Simulation summary

At the r2SCAN molecular dynamics level, the recoil ejection of Si from the surface of Si(111), with one H on each top Si atom (kick along the outward normal to the Si atom, which has 4 Si-Si bonds to the surface and lies 2.26 Å below the highest atom, 1.15 nm² cell at 0 K) (remark: this method missed its lab check on differences between elements' cohesive energies) shows a threshold recoil energy of 12.9 eV and a ratio of the threshold recoil energy to the frozen-atom removal energy of 1.40.